First-principles data

When W3N2 (space group R-3c) is calculated with LDA, the D(E) averaged from about 0.2 eV below to about 0.2 eV above EF is 0.478 states/eV per atom.
When Co2CrTe4 (space group P-42m) is calculated with vdW-DF-cx (remark: not the ground state), the D(E) averaged from about 0.2 eV below to about 0.2 eV above EF is 0.891 states/eV per atom, the electron spin polarization in an energy window around EF is 22.55 % and the max. atomic spin moment ms is 0.836 Bohr magnetons.
When LaYCu2Ga2 (space group P-3m1) (on the lattice of LaYCu2Si2) is calculated with rev-vdW-DF2, the D(E) averaged from about 0.2 eV below to about 0.2 eV above EF is 0.855 states/eV per atom.
When AlAu4Sc (space group F-43m) is calculated with LDA, the D(E) averaged from about 0.2 eV below to about 0.2 eV above EF is 0.326 states/eV per atom.
We ran BEEF-vdW on Mo2Si6Ti (space group C222) and found that its D(E) averaged from about 0.2 eV below to about 0.2 eV above EF is 0.380 states/eV per atom.
We ran PBEsol on Ca2Pd3Zn (space group R-3m) and found that its D(E) averaged from about 0.2 eV below to about 0.2 eV above EF is 0.307 states/eV per atom, its Voigt–Reuss–Hill shear modulus is 40.20 GPa, its Young's modulus (Voigt–Reuss–Hill average) is 105.8 GPa, its second-order elastic constant C11 is 163.7 GPa, its second-order elastic constant C12 is 61.17 GPa and its second-order elastic constant C13 is 62.05 GPa.
We ran HSE06 on Ti4AuIn3 (space group P4/mmm) and found that its D(E) averaged from about 0.2 eV below to about 0.2 eV above EF is 0.593 states/eV per atom.
When CN2Nb2Ti (space group Amm2) is calculated with optB88-vdW, the D(E) averaged from about 0.2 eV below to about 0.2 eV above EF is 0.694 states/eV per atom.
When RuTa2W (space group Fm-3m) is calculated with r2SCAN (remark: doubtful: the average over energy may be far from the value at the Fermi level itself, and can even change the other way), the D(E) averaged from about 0.2 eV below to about 0.2 eV above EF is 0.275 states/eV per atom.
We ran r2SCAN on P2Pd2Ta (space group P-3m1) and found that its D(E) averaged from about 0.2 eV below to about 0.2 eV above EF is 0.446 states/eV per atom, its orientationally averaged unscreened plasma frequency is 5.135 eV, its ħω_p,ab is 4.956 eV, its Drude ħω_p (c-axis component) is 5.477 eV, its mean ρ0 × λ over crystal directions is 11.69 10⁻¹⁶ Ω m² and its in-plane ρλ product is 12.27 10⁻¹⁶ Ω m².
We ran revTPSS on Cu2STe (space group R3m) and found that its D(E) averaged from about 0.2 eV below to about 0.2 eV above EF is 0.791 states/eV per atom and its ⟨vF⟩ is 4.658 10⁵ m/s.
We ran PBEsol on CoNiGeSi (space group Pmc21) and found that its D(E) averaged from about 0.2 eV below to about 0.2 eV above EF is 0.367 states/eV per atom, its Voigt–Reuss–Hill shear modulus is 77.61 GPa, its Young's modulus (Voigt–Reuss–Hill average) is 203.9 GPa, its Voigt-Reuss-Hill Poisson ratio ν_VRH is 0.314, its speed of sound (longitudinal, polycrystalline) is 6.215 km/s and its polycrystalline shear wave velocity is 3.239 km/s.